## outward diffusion of C at the stepped Rh(211) surface, 1.4 C atoms/nm², from its most stable site 2.15 to 4.3 Å deep to that up to 2.15 Å deep
rev-vdW-DF2 + harmonic transition-state theory results
remark: this method missed its lab check
log10 k (k in s⁻¹) at 200 °C: -4.3
log10 k (k in s⁻¹) at 300 °C: -1.3
log10 k (k in s⁻¹) at 400 °C: 0.8